First-principles data

| Formula | Symmetry | Functional | Remark | ΔH$_{mix}$ relative to RbClF (I4/mmm) and KClF (I4/mmm) [meV/atom] |
|---|---|---|---|---|
| ordered K$_{0.25}$Rb$_{0.75}$ClF | Amm2 | HSE06 hybrid DFT | doubtful: it includes the strain energy of another functional's geometry | 3.388 |